{"compound": "trigonal AlGaIn₂N₄", "space_group": "P3m1, no. 156", "system": "under biaxial strain of +1% in the (0001) plane, other dimensions fixed", "method": "GFN1-xTB (tight binding)", "elastic strain energy [meV/atom]": 1.625, "average of the two in-plane principal stresses (tension taken as positive) [GPa]": 1.872}
{"compound": "monoclinic Mo₂W", "space_group": "C2/m, no. 12", "system": "-1% (001) biaxial strain", "method": "PET-OMAD-S (machine-learned potential)", "elastic strain energy [meV/atom]": 3.929, "average of the two in-plane principal stresses (tension taken as positive) [GPa]": -4.161}
{"compound": "trigonal GeSiC₂", "space_group": "P3m1, no. 156", "system": "+3.6% (112̄0) biaxial strain", "method": "MACE-MPA-0 (machine-learned potential)", "elastic strain energy [meV/atom]": 37.54, "average of the two in-plane principal stresses (tension taken as positive) [GPa]": 13.88}
{"compound": "In4SbP3", "space_group": "P-43m", "system": "+4.5% biaxial strain in the (001) plane", "method": "PET-OMAD-S (machine-learned potential)", "elastic strain energy [meV/atom]": 22.72, "average of the two in-plane principal stresses (tension taken as positive) [GPa]": 2.802}
{"compound": "orthorhombic PdRuGe₂", "space_group": "Pmn2₁, no. 31", "system": "-1.5% (100) biaxial strain", "method": "DFT-r2SCAN", "elastic strain energy [meV/atom]": 6.972, "average of the two in-plane principal stresses (tension taken as positive) [GPa]": -4.780}
{"compound": "orthorhombic Nb₂TaZr₂N₅", "space_group": "Imm2, no. 44", "system": "+3% strain along [100], no Poisson relaxation", "method": "DFT-r2SCAN", "remark": "doubtful", "elastic strain energy [meV/atom]": 14.04}
{"compound": "orthorhombic Co₁₂NbTi₃", "space_group": "Cmmm, no. 65", "system": "-2.25% (010) biaxial strain", "method": "PET-OMat-S (machine-learned potential)", "elastic strain energy [meV/atom]": 14.58, "average of the two in-plane principal stresses (tension taken as positive) [GPa]": -9.330}
{"compound": "GaAl2N3", "space_group": "P-3m1", "system": "-1.2% biaxial strain in the (0001) plane", "method": "SevenNet-l3i5 (machine-learned potential)", "elastic strain energy [meV/atom]": 4.981, "average of the two in-plane principal stresses (tension taken as positive) [GPa]": -7.786}
{"compound": "monoclinic Cd₈S₄Se₃Te", "space_group": "Pm, no. 6", "system": "-1% [001] uniaxial strain", "method": "MACE-MPA-0+D3(BJ) (machine-learned potential)", "elastic strain energy [meV/atom]": 0.409, "uniaxial tensile stress (negative in compression) [GPa]": -0.470}
{"compound": "Mg4HfSiO8", "space_group": "C2/m", "system": "+2% uniaxial strain along [010], other dimensions held", "method": "SCAN", "elastic strain energy [meV/atom]": 3.054, "uniaxial tensile stress (negative in compression) [GPa]": 5.045}
{"compound": "trigonal Si₂CGe", "space_group": "P3m1, no. 156", "system": "+1% (0001) biaxial strain", "method": "PET-OMat-S (machine-learned potential)", "elastic strain energy [meV/atom]": 1.402, "average of the two in-plane principal stresses (tension taken as positive) [GPa]": 1.464}
{"compound": "tetragonal GaSc₅N₆", "space_group": "P4/mmm, no. 123", "system": "+1% (001) biaxial strain", "method": "DFT-PBEsol", "elastic strain energy [meV/atom]": 2.740, "average of the two in-plane principal stresses (tension taken as positive) [GPa]": 4.084}
{"compound": "monoclinic Ti₅HfN₆", "space_group": "C2/m, no. 12", "system": "+1.6% [100] uniaxial strain", "method": "MACE-MPA-0 (machine-learned potential)", "elastic strain energy [meV/atom]": 3.007, "uniaxial tensile stress (negative in compression) [GPa]": 5.954}
{"compound": "cadmium gallium oxide spinel", "system": "-2% [110] uniaxial strain", "method": "DFT-PBE", "elastic strain energy [meV/atom]": 2.599, "uniaxial tensile stress (negative in compression) [GPa]": -3.010}
{"compound": "trigonal Pt₂SnS₆", "space_group": "P3̄m1, no. 164", "system": "-1% (0001) biaxial strain", "method": "PET-OMat-S+D3(BJ) (machine-learned potential)", "elastic strain energy [meV/atom]": 2.247, "average of the two in-plane principal stresses (tension taken as positive) [GPa]": -1.945}
{"compound": "W₂S₃Se", "system": "two-dimensional (2D) nanosheet, +1% in-plane uniaxial strain perpendicular to the shortest lattice vector", "method": "GFN1-xTB (tight binding)", "elastic strain energy [meV/atom]": 1.021, "uniaxial membrane stress (negative in compression) [N/m]": 1.073}
{"compound": "2H-aluminium nitride", "system": "+1.2% [0001]/[11̄00] shear strain", "method": "RPBE+D4", "elastic strain energy [meV/atom]": 0.527, "shear component of the stress tensor [GPa]": 1.341}
{"compound": "orthorhombic Ge₃Si₃N₈", "space_group": "Imm2, no. 44", "system": "-1% (001) biaxial strain", "method": "PET-OMAD-S (machine-learned potential)", "elastic strain energy [meV/atom]": 2.841, "average of the two in-plane principal stresses (tension taken as positive) [GPa]": -5.048}
{"compound": "tetragonal TiHfPbCaO₆", "space_group": "I4̄, no. 82", "system": "under biaxial strain of +2% in the (110) plane, other dimensions fixed", "method": "DFT-PBE", "elastic strain energy [meV/atom]": 9.929, "average of the two in-plane principal stresses (tension taken as positive) [GPa]": 5.614}
{"compound": "rhombohedral chromic oxide", "space_group": "R3̄c, no. 167", "system": "+0.5% (0001) biaxial strain", "method": "rigid-ion Morse (force field)", "elastic strain energy [meV/atom]": 0.618, "average of the two in-plane principal stresses (tension taken as positive) [GPa]": 2.011}
{"compound": "hexagonal AlCr₂Ti₂N₃", "space_group": "P6₃mc, no. 186", "system": "-3% (0001) biaxial strain", "method": "MACE-MPA-0 (machine-learned potential)", "elastic strain energy [meV/atom]": 20.55, "average of the two in-plane principal stresses (tension taken as positive) [GPa]": -11.18}
{"compound": "monoclinic Nb₃Ta₃Br₁₆", "space_group": "Cm, no. 8", "system": "under biaxial strain of +1% in the (001) plane, other dimensions fixed", "method": "rev-vdW-DF2", "elastic strain energy [meV/atom]": 2.053, "average of the two in-plane principal stresses (tension taken as positive) [GPa]": 1.253}
{"compound": "hexagonal Co₃GdB₂", "space_group": "P6/mmm, no. 191", "system": "-1.5% [0001] uniaxial strain", "method": "DFT-PBEsol", "remark": "doubtful", "elastic strain energy [meV/atom]": 1.657}
{"compound": "rhombohedral FeNi", "space_group": "R3̄m, no. 166", "system": "-0.5% [0001] uniaxial strain", "method": "MACE-MPA-0 (machine-learned potential)", "elastic strain energy [meV/atom]": 0.273, "uniaxial tensile stress (negative in compression) [GPa]": -1.533}